Calculated properties

We ran DD-RSH-CAM on interstitial Mg (Mg_i) in ordered Hf0.5Zr0.5O2 [Cmmm, no. 65] (remark: a lower state may be missing; the carriers may be the host's own; this method missed its lab check) and found that its (2+/1+) level's depth below the conduction band minimum is 0.73 eV. When one impact of a neutral 35 eV Ar atom on clean Cu(111) (0° incidence along the surface normal, b = 0.71 Å and b = 1.90 Å for two top-layer Cu atoms, Ts = 0 K) is calculated with r2SCAN molecular dynamics (remark: one trajectory, not a mean), the kinetic energy of the remaining atoms at the end of the simulation (537 fs) is 5.46 eV, the potential energy change at the end of the simulation (537 fs) is 6.79 eV and the energy dissipated by the damping representing the surrounding solid by the end of the 537 fs run is 17.13 eV. We ran HSE06-D3(BJ)//r2SCAN+rVV10 with a CCSD(T) cluster correction on the etch step (*Si)2(*SiH)Si• + NF3(g) → (*Si)2(*SiH)SiF + NF2(g) (the dangling bond taking F from NF3) on (2×1)-reconstructed Si(100) surface with each dimer atom capped by a single H (in-plane cell area of 1.18 nm²) (remark: not checked against measurements) and found that its pre-reaction adsorption energy (negative = favorable) is -0.11 eV, its net energy change from isolated reactants to isolated products is -3.35 eV, its energy of the adsorbed products relative to the separated reactants is -3.47 eV and its desorption energy of the gas-phase product is 0.12 eV. We ran RPBE at r2SCAN's lattice on the C-H pair (C_B–H_i) in cubic boron nitride (charge 0, C3v symmetry, local vibrational mode: the highest of 2, mainly a stretch of C-H) (remark: rough, as the stretch pulls hard on its neighbours) and found that its ω_harm is 2709 cm-1. When a substitutional Tc impurity at the Mg site (TcMg) in magnesium monoxide [Fm-3m, no. 225] (charge +1, spin 1, about D4h symmetry, nucleus: Tc with 6 O at 2.05 to 2.12 Å, part of the defect and with the most spin) is calculated with PBEsol on HSE06 geometries (remark: not checked against measurements), the ⁹⁹Tc quadrupole coupling χ = eQV_zz/h is -41.2 MHz. We ran harmonic transition-state theory on r2SCAN+rVV10//rev-vdW-DF2 on the reaction cyclo[C(CH3)(NCH3)N(CH3)SiH2]* → SiH2C(CH3)(NCH3)2* on Ni/Si-terminated NiSi(010) (axes b < a < c) (remark: the same calculation in rev-vdW-DF2 missed its lab check on barriers; a bond is so stretched that an adsorbate may be little more than its pieces; the barrier may be far too high, as the path may not begin at the reactant's lowest pose; only an estimate, as no saddle converged) and found that its log10 of the forward rate constant in s⁻¹ at 200 °C is 10.8, its log10 of the forward rate constant in s⁻¹ at 300 °C is 11.2 and its log10 of the forward rate constant in s⁻¹ at 400 °C is 11.5. When an ordered monolayer of the phosphonic acid C4H11O3P (R-PO(OH)2 → RPO3* + H2, R = butyl) on unfunctionalized RuAl(110) (grafting density 3.19 molecules/nm², 2 per simulation cell) is calculated with rev-vdW-DF2 (remark: this kind of calculation missed its lab check; r2SCAN+rVV10's magnetism here may be an artefact; the molecules pull a cation off the surface, and may etch it), the z_max(molecules) − z_max(uncoated surface), excluding H atoms is 7.2 Å. We ran DFT-HSE06 on an added B atom (bonded to 3 O at 1.35 to 1.36 Å; 4.1 Å into the amorphous SiO2 from the interface) at a Si dangling bond (backed by three O) with B in place of the Si (charge 0; 4.1 Å into the amorphous SiO2 from the interface) in a stack of Si0.75Ge0.25(110)/SiO2 heterostructure with the Si0.75Ge0.25 epitaxially strained to Si (remark: one small model of the interface) and found that its IAO partial charge on B in the ground state is 0.73 e. When adsorbed Al(CH3) on Al-terminated Al3Ti(110) carrying 10.7 pre-adsorbed C per nm² (A = 1.4 nm²) is calculated with rev-vdW-DF2 (remark: the surface itself rearranges; the layer has a lower arrangement that the search missed; may include a further rebuilding of the surface), the d_min(Al_ads-Al_surf) is 2.59 Å, the nearest surface Ti distance from adsorbate Al is 2.76 Å, the intra-adsorbate Al–C bond length is 1.96 Å and the intra-adsorbate C–H bond length is 1.10 Å. When a Ga atom (bonded to 5 O; 3.30 Å from the defect) at an O vacancy (charge +2; the missing O was bonded to 3 Ga; nearest metals Ga at 1.8 Å, Ga at 1.9 Å, Ga at 3.3 Å, Ga at 3.5 Å and Ga at 3.6 Å) in amorphous oxide of In and Ga in the atomic ratio 1:5 is calculated with HSE06 on r2SCAN geometries (remark: such values missed their lab check; a learned potential made the glass; includes a lasting rearrangement of the glass; the sign means little, as η is near 1), the C_Q(⁷¹Ga) is 12.3 MHz. When SiH3Cl adsorbed on Si-terminated Mo3Si(110) precovered with 3.7 N(CH3)2 per nm² (1.35 nm² cell) is calculated with rev-vdW-DF2 (remark: this method missed its lab check on clean surfaces; an adsorbed state may be short-lived; the search may have missed a lower arrangement of the layer), the E_ads (negative if bound) is -1.25 eV and the coverage-induced change in adsorption energy from the clean surface (positive if weaker) is 0.32 eV. We ran HSE06 on r2SCAN geometries on a Ga atom (bonded to 4 O; 3.57 Å from the defect) at an O vacancy with one H 2.9 Å away (charge -1; as H on metal; the missing O was bonded to 2 In, 1 Ga and 1 Zn; the metals nearest to the vacant site are Ga at 1.6 Å, In at 1.9 Å, Zn at 2.3 Å, In at 2.3 Å and Zn at 3.0 Å) in non-crystalline In–Ga–Zn oxide with [In]:[Ga]:[Zn] = 2:1:1 (remark: such values missed their lab check; a learned potential made the glass; it may ionize in a larger cell; metals trap two of the electrons, and in HSE06 such forms are almost never as stable as charge +1) and found that its C_Q(⁷¹Ga) is -24.0 MHz.